| Crystal | Symmetry | Functional | Result |
|---|---|---|---|
| Co5Ni2Rh2 | P-1, #2 | DFT (r2SCAN) | nearest-neighbour Co–Co distance 2.42 angstrom; minimum cobalt–nickel bond distance d_min 2.43 angstrom; minimum cobalt–rhodium bond distance d_min 2.52 angstrom |
| Na2Mn2Br7 | C2/m, #12 | r²SCAN+U+rVV10 | minimum manganese–bromine bond distance d_min 2.47 angstrom; minimum sodium–bromine bond distance d_min 2.86 angstrom |
| Ca2CuAu3Al4 | P-4m2, #115 | DFT (r2SCAN) | minimum gold–aluminum bond distance d_min 2.52 angstrom; minimum copper–aluminum bond distance d_min 2.52 angstrom; minimum calcium–gold bond distance d_min 3.28 angstrom |
| KAg2Hg2F7 | Imm2, #44 | DFT (r2SCAN) | minimum mercury–fluorine bond distance d_min 2.20 angstrom; minimum silver–fluorine bond distance d_min 2.34 angstrom; minimum potassium–fluorine bond distance d_min 2.67 angstrom |
| PrSmO2Cl2 | P4mm, #99 | DFT (r2SCAN) | minimum samarium–oxygen bond distance d_min 2.31 angstrom; minimum praseodymium–oxygen bond distance d_min 2.36 angstrom; minimum praseodymium–chlorine bond distance d_min 3.08 angstrom; minimum samarium–chlorine bond distance d_min 3.10 angstrom |
| PrNdH2I4 | P-6m2 | r²SCAN+rVV10 | minimum neodymium–hydrogen bond distance d_min 2.38 angstrom; minimum praseodymium–hydrogen bond distance d_min 2.38 angstrom; minimum neodymium–iodine bond distance d_min 3.21 angstrom; minimum praseodymium–iodine bond distance d_min 3.23 angstrom |
| RbCoZnH6 | P312, #149 | DFT (r2SCAN) | minimum cobalt–hydrogen bond distance d_min 1.54 angstrom; minimum zinc–hydrogen bond distance d_min 1.84 angstrom; minimum rubidium–hydrogen bond distance d_min 2.65 angstrom |
| Fr2PtF6 | P-3m1 | DFT (r2SCAN) | minimum platinum–fluorine bond distance d_min 1.95 angstrom; minimum francium–fluorine bond distance d_min 3.22 angstrom |
| RbNb4Cl11 | Pmma, #51 | DFT (r2SCAN) | minimum niobium–chlorine bond distance d_min 2.41 angstrom; minimum rubidium–chlorine bond distance d_min 3.53 angstrom |
| RbLiCrTe3 | P21/m, #11 | r²SCAN+rVV10 | minimum lithium–tellurium bond distance d_min 2.67 angstrom; minimum chromium–tellurium bond distance d_min 2.73 angstrom; minimum rubidium–tellurium bond distance d_min 3.61 angstrom |
| Tl3LaTb2Te6 | C2/m | r²SCAN+rVV10 | minimum terbium–tellurium bond distance d_min 3.10 angstrom; minimum lanthanum–tellurium bond distance d_min 3.20 angstrom; minimum thallium–tellurium bond distance d_min 3.39 angstrom |
| PuAl2Si2 | Imma, #74 | DFT (r2SCAN) | nearest-neighbour Si–Si distance 2.42 angstrom; minimum aluminum–silicon bond distance d_min 2.65 angstrom; minimum plutonium–silicon bond distance d_min 2.93 angstrom |